Computed values

1. bare, unpassivated (110) GaAs, N atom (bonded to 2 C and Si, and to Ga of the surface) of intact adsorbed SiMe2(NMe2)2, adsorbate coverage of 0.74 per nm²: r²SCAN on r²SCAN+rVV10 geometries Bader charge of N (ground state) -1.45 e, Bader charge of N (with the core hole, counting its charge) -1.31 e, adsorbate's gain of Bader electrons with the core hole (which overstates the charge transfer) 0.24
2. α-cristobalite SiO2(101) slab carrying 4.9 NH2 per nm² of surface, surface N atom (bonded to 2 H and Si, and to Zr of the adsorbate; 0.4 Å below the adsorbate-free surface's top heavy atom) beside the adsorbed product of the step N-H* + Zr(NMe2)4 → N-Zr(NMe2)3* + HNMe2, adsorbate coverage of 0.61 per nm²: r²SCAN on r²SCAN+rVV10 geometries (remark: one of several forms of this termination; the surface is metastable, as it has a lower form; the product may have lower forms) Bader charge of N (ground state) -1.65 e, Bader charge of N (with the core hole, counting its charge) -1.46 e
3. hydroxylated anatase TiO2(001), with 4.7 terminal OH per nm², N atom (in C6H18N3Zr; bonded to 2 C and Zr, and to Ti of the surface; one of 2 alike) of the adsorbed product of the step O-H* + Zr(NMe2)4 → O-Zr(NMe2)3* + HNMe2, coverage 0.78 per nm²: r²SCAN on r²SCAN+rVV10 geometries (remark: the real surface's full reconstruction is left out; the product may have lower forms) Bader charge of N (ground state) -1.27 e, Bader charge of N (with the core hole, counting its charge) -1.21 e, adsorbate's gain of Bader electrons with the core hole (which overstates the charge transfer) 0.31
4. wurtzite AlN (P63mc), Ti on Al's site next to Zn on Al's site, charge 0, atom: N with 1 Ti at 1.87 Å, 2 Al at 1.88 Å and 1 Zn at 2.07 Å, 1.9 Å from the defect: DFT (r2SCAN) Bader charge of N (ground state) -1.95 e, change in the Bader charge of N (from the perfect crystal) 0.46 e
5. pristine β-Si3N4(10-10), surface N atom (bonded to 4 Si; 1.9 Å below the adsorbate-free surface's top heavy atom; one of 3 alike) beside intact adsorbed EtOH, adsorbate coverage of 0.76 per nm²: r²SCAN on r²SCAN+rVV10 geometries (remark: a bond of the surface opens) Bader charge of N (ground state) -2.30 e, Bader charge of N (with the core hole, counting its charge) -1.75 e, range of the initial-state N 1s shifts over the like atoms (highest less lowest) 0.10 eV
6. MgO(111) (hydroxylated, bridging OH: 13.1 nm⁻²), N atom (bonded to 2 C and Hf) of intact adsorbed Hf(NMe2)4, adsorbate coverage of 1.09 per nm²: r²SCAN on r²SCAN+rVV10 geometries Bader charge of N (ground state) -1.28 e, Bader charge of N (with the core hole, counting its charge) -1.21 e, adsorbate's gain of Bader electrons with the core hole (which overstates the charge transfer) 0.14
7. a-Al2O3 (7.2 OH/nm²), N atom (in C16H41N4Ta; bonded to H, 2 C and Ta) of reacted Ta(NtBu)(NEt2)3 (turned into C16H41N4Ta (with H2 from the slab, on O)), adsorbate coverage of 0.45 per nm²: r²SCAN on r²SCAN+rVV10 geometries (remark: one small patch, and a learned potential made the glass; the surface is metastable, as it has a lower form; other products may be lower) Bader charge of N (ground state) -1.20 e, Bader charge of N (with the core hole, counting its charge) -1.22 e, adsorbate's gain of Bader electrons with the core hole (which overstates the charge transfer) 0.09
8. Si(100)-2×1 surface saturated with H–Si–Si–NH2 dimers, all oriented the same way within a row, surface N atom (bonded to 2 H and Si, and to Ta of the adsorbate; donating an H bond to N; 0.1 Å below the adsorbate-free surface's top heavy atom) beside intact adsorbed TaCl5, adsorbate coverage of 0.85 per nm²: r²SCAN on r²SCAN+rVV10 geometries Bader charge of N (ground state) -1.62 e, Bader charge of N (with the core hole, counting its charge) -1.48 e
9. clean Al(111), N atom (in C6H18N3Sn; bonded to 2 C and Sn) of reacted Sn(NMe2)4 (split into C6H18N3Sn (on Al) and C2H6N (on Al)), adsorbate coverage of 0.91 per nm²: r²SCAN on r²SCAN+rVV10 geometries (remark: other products may be lower; the hole is probably overscreened in this small cell; a charge-transfer final state, so the main line may lie higher) Bader charge of N (with the core hole, counting its charge) -1.18 e, adsorbate's gain of Bader electrons with the core hole (which overstates the charge transfer) 0.72
10. Ir(111)-(2×2) with 0.25 ML of O in fcc sites, N atom (bonded to 2 C and Si; one of 2 alike) of intact adsorbed SiH2(NMe2)2, adsorbate coverage of 0.98 per nm²: r²SCAN on r²SCAN+rVV10 geometries (remark: at best metastable, as a reacted form is lower) Bader charge of N (ground state) -1.56 e, Bader charge of N (with the core hole, counting its charge) -1.33 e, adsorbate's gain of Bader electrons with the core hole (which overstates the charge transfer) 0.44
11. clean (001) face of TiSi2 in the C54 structure, N atom (in C2H6N; bonded to 2 C, and to Ti of the surface) of reacted ZrCp(NMe2)3 (split into C9H17N2Zr (on Si and Ti) and C2H6N (on Ti)), adsorbate coverage of 0.64 per nm²: r²SCAN on r²SCAN+rVV10 geometries (remark: the thin slab distorts; the surface is metastable, as it has a lower form; other products may be lower) Bader charge of N (ground state) -1.26 e, Bader charge of N (with the core hole, counting its charge) -1.21 e, adsorbate's gain of Bader electrons with the core hole (which overstates the charge transfer) 0.63
12. C-type Y2O3, Al atom occupying an Y lattice site adjacent to a N atom occupying an O lattice site, charge +3, on the Y site with 6 O at 2.25 to 2.33 Å, atom: N with 2 O at 1.48 to 1.51 Å, 1 Al at 1.91 Å and 2 Y at 2.65 to 2.88 Å, part of the defect: DFT (r2SCAN) Bader charge of N (ground state) -0.44 e